- first intermediate in the aqueous cleavage of the Ge-H bond of Ge(SiH3)F2-H (a cluster model of SiGe) by OH⁻, 3 further explicit waters, etchant at 1 mol/L, associative path; at this point: adduct: B3LYP-D4/C-PCM r(Ge–H_leaving) 1.535 Å, new-bond length d(Ge–O) 1.839 Å, new bond–leaving group bond angle 114 deg
- B3-type Zn0.67Mg0.33O with Be at 16.7% cation-site occupancy, stress-free, one quasi-random Zn24Mg16Be8O48 cell: r2SCAN+rVV10 average Bader charge per Zn atom 1.26 e, average Bader charge per Mg atom 1.73 e, average Bader charge per Be atom 1.76 e, average Bader charge per O atom -1.50 e